Computed values

| Crystal | Symmetry | Case | Method | Remark | Result |
|---|---|---|---|---|---|
| rhombohedral KNbO3 | R3m | - | HSE06 | - | theoretical largest eigenvalue gap in the neighborhood of the Fermi level 3.679 eV; theoretical E_gap (HOMO-LUMO) 3.679 eV |
| NaLaSe2 | R-3m, no. 166 | neutral vacant Se site (VSe), 52-atom cell | HSE06 | doubtful: a hybrid seldom loses a moment, so this one has probably kept a false state from its start | theoretical largest eigenvalue gap in the neighborhood of the Fermi level 2.747 eV; net magnetic moment of the simulation cell (spin only) 0.000 μB; maximum local spin moment 0.016 μB |
| Ba3NF3 | P21/m, no. 11 | - | optB88-vdW | - | theoretical largest eigenvalue gap in the neighborhood of the Fermi level 1.347 eV; theoretical E_gap (HOMO-LUMO) 1.347 eV |
| langasite-type Sr3Fe3Si2SbO14 | - | Fe-site Ni (NiFe), 1 in 6 | sX-LDA | not the ground state | theoretical largest eigenvalue gap in the neighborhood of the Fermi level 3.866 eV; theoretical E_gap (HOMO-LUMO) 3.866 eV; net magnetic moment of the simulation cell (spin only) 28 μB; maximum local spin moment 4.493 μB |
| Ba2LaTaO6 | C2/m, no. 12 | - | HSE06 | - | theoretical largest eigenvalue gap in the neighborhood of the Fermi level 5.112 eV; theoretical E_gap (HOMO-LUMO) 5.112 eV |
| BaMgH4 | Cmcm, no. 63 | Mg-site Ga (GaMg), 1 in 8 | PBEsol | doubtful: this method may have relaxed the cell to another structure than the given one | theoretical largest eigenvalue gap in the neighborhood of the Fermi level 1.599 eV |
| SrTeO4 | C2/c, no. 15 | - | PBEsol | - | theoretical largest eigenvalue gap in the neighborhood of the Fermi level 1.648 eV |
| CaPS3 | P21/c, no. 14 | P-site C (CP), 1 in 8 | r2SCAN50 | doubtful | theoretical largest eigenvalue gap in the neighborhood of the Fermi level 4.492 eV |
| BaCuAs | I41md | S substituting for As, 1 in 10 | HSE06 | - | theoretical largest eigenvalue gap in the neighborhood of the Fermi level 0.704 eV; theoretical E_gap (HOMO-LUMO) 0.000 eV |
| CdHg3Zn2S6 | P3m1 | Mg substituting for Zn (site 2 of 2), 1 in 6 | PBEsol | - | theoretical largest eigenvalue gap in the neighborhood of the Fermi level 0.239 eV; theoretical E_gap (HOMO-LUMO) 0.239 eV |
| Cs2AgNbSe4 | C2/c, no. 15 | Se-site Sb (SbSe), 1 in 16 | SCAN+rVV10 | doubtful | theoretical largest eigenvalue gap in the neighborhood of the Fermi level 1.067 eV |
| Sc2Ga2AlN5 | R3m, no. 160 | - | HSE06 | - | theoretical largest eigenvalue gap in the neighborhood of the Fermi level 2.542 eV; theoretical E_gap (HOMO-LUMO) 2.542 eV |